Simulation summary

r2SCAN+rVV10 run on otherwise H-covered Si(001)-2×1 with unrebonded SB steps, reaction SiH2CH3* + H* → SiH2* + CH4(g) (elimination from an adsorbed fragment; the group's CH3 leaves with the other site's H) at two neighbouring atoms of a step's edge (Si-SiH2CH3 and Si-H), 4.73 nm² cell (remark: not checked against measurements) finished: ΔE‡ = 2.93 eV
ωB97M-V//r2SCAN+rVV10 run on amorphous SiO₂ surface with an OH density of 4.1 nm⁻², reaction OH* + HexSH → C6H13S* + H2O (HexSH = hexanethiol), 1.45 nm² of surface per supercell (remark: r2SCAN+rVV10 missed its lab check on barriers; one patch of a glass that a learned potential made; the slab has a lower form) finished: ΔE‡ (from the adsorbed state) = 1.59 eV, apparent barrier (transition state vs. separated reactants) = 0.54 eV
rev-vdW-DF2//r2SCAN+rVV10 run on Si₀.₅Ge₀.₅(100) surface with OH on the Si atom and H on the Ge atom of every dimer, on alternating sides of the dimer row, etch step (*Ge)(*GeH)(*Si)Si(OH) + H2O(g) + H2O(g) → (*Ge)(*Si)Si(OH)2 + *GeH2 + H2O(g) (H2O breaking the Si-Ge dimer bond, with a second H2O as the proton's relay), central Si, starting bonds to O/Si/Ge/Ge = 1.66/2.36/2.40/2.46 Å, dissociation of the 2.46 Å bond, 1.22 nm² per cell (remark: r2SCAN+rVV10 missed its lab check on barriers; a higher saddle may lie on the way; one random arrangement of the alloy) finished: intrinsic activation barrier (referenced to the adsorbed reactants) = 1.00 eV, E(TS) − E(separated reactants) = -0.23 eV, reverse activation energy relative to the adsorbed products = 1.31 eV
HSE06-D3(BJ)//r2SCAN+rVV10 run on α-Al₂O₃ (0001), clean surface, etch step CF4(g) → CF2 (on 1 O) + 2 F (each on 1 Al) (CF4 breaking its C-F bond), periodic surface cell, 1.37 nm² in area (remark: not checked against measurements) finished: ΔE‡ relative to the adsorbed state = 1.90 eV, energy of the transition state relative to the isolated reactants = 1.56 eV, energy barrier for the back reaction = 3.79 eV, Ea,overall (largest rise from any state to a later one) = 1.90 eV